DFT results

DFT (PBE) gives AlCu3 (P4/mmm, no. 123) an electronic DOS in a window of about ±0.2 eV centered on the Fermi energy of 0.298 states/eV per atom and a mean magnitude of the group velocity on the Fermi surface of 10.67 10⁵ m/s.
MS2 predicts that TaSbSe5 (I4mm, no. 107) has an electronic DOS in a window of about ±0.2 eV centered on the Fermi energy of 0.420 states/eV per atom.
PW91 gives NiPdPtRu (Pmmm, no. 47) a volume per atom of 14.0 Å³/atom.
DFT (PBE) gives BiHg2Cl (R3m, no. 160) (pressure: 1 GPa) a theoretical band gap of 0.00 eV.
DFT (PBEsol) predicts that Sr3Ca3Au2Hg2 (Amm2) (+1% biaxial strain in the (001) plane) (remark: doubtful) has an electronic DOS in a window of about ±0.2 eV centered on the Fermi energy of 0.566 states/eV per atom.
B3LYP predicts that GaScBN3 (P3m1) has a theoretical direct band gap of 3.959 eV.
MACE-MPA-0 (machine-learned potential) predicts that AlInScN3 (P3m1, no. 156) has a single-crystal elastic constant C44 of 99.26 GPa, a Poisson's ratio (Hill) of 0.273, a longitudinal acoustic velocity (polycrystalline average) of 7.803 km s⁻¹, a polycrystalline shear wave velocity of 4.358 km s⁻¹ and a θD from elastic constants of 649.7 K.
DFT (PBE) predicts that PtPd2NiSi4 (Pm) (+0.8% biaxial strain in the (100) plane) has a theoretical band gap of 0.00 eV.
MACE-MPA-0 (machine-learned potential) predicts that CoRu2Nb (P4/mmm, no. 123) has a frequency of the lowest Γ-point optical mode (negative values denote imaginary frequencies) of 88.32 cm^-1.
MACE-MPA-0 (machine-learned potential) predicts that a sheet of WMoSe4 (+4% biaxial strain in its plane) has a strain energy per atom of 42.71 meV atom⁻¹ and an average in-plane stress σ2D (+ tensile, − compressive) of 4.776 N/m.
DFT (PBE) predicts that Ga2InN3 (P-3m1) has a theoretical band gap of 0.51 eV.
PET-MAD-S 1.6 (machine-learned potential) predicts that HfZr4V2N7 (Cm) has a G_Hill of 124.0 GPa, a Young's modulus (Voigt–Reuss–Hill average) of 314.1 GPa, a Poisson's ratio (Hill) of 0.267, a longitudinal acoustic velocity (polycrystalline average) of 7.026 km s⁻¹, a polycrystalline shear wave velocity of 3.963 km s⁻¹ and a θD from elastic constants of 587.1 K.